titanium osmium telluride (TiOsTe) in #216 by PBEsol → Poisson's ratio νH in the Hill approximation 0.338, longitudinal sound speed in the polycrystalline material 4.955 km s⁻¹, transverse acoustic velocity vT in polycrystalline form 2.454 km s⁻¹, ΘD (elastic) 306.9 K